{"compound": "SrCa2InO", "space_group": "P4/mmm", "method": "r2SCAN+rVV10", "V/N [Å^3/atom]": 24.4}
{"compound": "LiNbPt6", "space_group": "P4/mmm", "method": "DFT-r2SCAN", "L* (CIELAB colour)": 83, "CIE 1976 a* coordinate": -2, "CIE 1976 b* coordinate": -3, "chroma in the CIE L*a*b* colour space": 3}
{"compound": "YCoIn4", "space_group": "Cmcm, orthorhombic", "method": "DFT-r2SCAN", "number of 4d electrons per yttrium atom in filled states": 2.1, "occupied Y 4d band centre relative to EF [eV]": -2.23, "number of 3d electrons per cobalt atom in filled states": 8.0, "occupied Co 3d band centre relative to EF [eV]": -1.54, "number of 5s electrons per indium atom in filled states": 1.1, "occupied In 5s band centre relative to EF [eV]": -5.77}
{"compound": "Ba4PI2Br", "space_group": "P2/m", "method": "r2SCAN+rVV10", "reflection dip wavelength λ_dip [nm]": 650, "reflectance R(λ_dip) [%]": 3}
{"compound": "NaMn5Se8", "space_group": "Cm, monoclinic", "method": "DFT-r2SCAN", "theoretical band-gap energy [eV]": 0.00}
{"compound": "Pd5Au2Zn", "space_group": "I4/mmm", "method": "DFT-r2SCAN", "free-carrier plasma frequency [eV]": 5.26, "rms band velocity at the Fermi level [×10⁵ m/s]": 4.90, "figure of merit ρ0λ [×10⁻¹⁶ Ω m²]": 10.1, "minimum plasma frequency [eV]": 4.78, "maximum plasma frequency [eV]": 5.49, "ρλ product along the best axis [×10⁻¹⁶ Ω m²]": 9.02}
{"compound": "Sc2CoNi", "space_group": "P4/mmm, tetragonal", "method": "DFT-r2SCAN", "resistivity–mean free path product along the worst axis [×10⁻¹⁶ Ω m²]": 13.1, "charge-current spin polarization Pj [%]": 60}
{"compound": "Pr2ZnPdO6", "space_group": "P21/c, monoclinic", "method": "r2SCAN shifted to the HSE06 gap", "589 nm refractive index for polarization 59° off the c-axis": 2.58, "refractive index n at 23° from [100] (λ = 589 nm)": 2.62, "refractive index for 589 nm light polarised parallel to the b-axis": 2.63}
{"compound": "NbAuGaAl", "space_group": "Pmmm, orthorhombic", "method": "DFT-r2SCAN", "density of states at the Fermi level [per eV per atom]": 0.22}
{"compound": "TlMnSn2Cl8", "space_group": "P-1, triclinic", "method": "r2SCAN+U+rVV10", "V/N [Å^3/atom]": 26.7}
{"compound": "Rb2PBr5", "space_group": "I4mm", "method": "DFT-HSE06", "theoretical band-gap energy [eV]": 3.06}
{"compound": "Dy3Co11B4", "space_group": "P6/mmm, hexagonal", "method": "DFT-r2SCAN", "shortest Co–B bond length [Å]": 2.04, "shortest Co–Co distance [Å]": 2.41, "shortest Dy–Co bond length [Å]": 2.87}